DFT results

compound & space group & case & functional & result \\
\hline
PtNiGe & #6 & +2% uniaxial strain along [001] & DFT (PBEsol) & distance from Pt to its farthest first-shell neighbor 3.092 Å; average strain perpendicular to the loading direction -0.863 % \\
orthorhombic PtSi & #62 & +1% uniaxial strain along [001] & DFT (PBEsol) & distance from Pt to its farthest first-shell neighbor 2.917 Å; average strain perpendicular to the loading direction -0.347 % \\
TaPt$_3$S$_6$Se$_2$ & #10 & +2% biaxial strain in the (100) plane & PBE+D3(BJ) & distance from Pt to its farthest first-shell neighbor 2.525 Å; out-of-plane strain ε$_⊥$ for the (100) orientation -2.566 % \\
PtNiSi$_2$ & #26 & -2% uniaxial strain along [010] & DFT (PBE) & distance from Pt to its farthest first-shell neighbor 2.828 Å; average strain perpendicular to the loading direction 0.670 % \\
IrCo$_2$Pt & #12 & +1% biaxial strain in the (001) plane & DFT (PBEsol) & distance from Pt to its farthest first-shell neighbor 2.672 Å; out-of-plane strain ε$_⊥$ for the (001) orientation -0.753 % \\
HfPtSe4 & C2/m & -1.6% biaxial strain in the (100) plane & r2SCAN+D3(BJ) & distance from Pt to its farthest first-shell neighbor 2.554 Å; out-of-plane strain ε$_⊥$ for the (100) orientation 1.246 % \\
HfPtS$_4$ & #10 & +1% uniaxial strain along [100] & PBE+D3(BJ) & distance from Pt to its farthest first-shell neighbor 2.439 Å; average strain perpendicular to the loading direction -0.114 % \\
MnPdPtNi & #47 & at 16 GPa & DFT (PBE) & distance from Pt to its farthest first-shell neighbor 2.671 Å; change in cell volume -7.247 % \\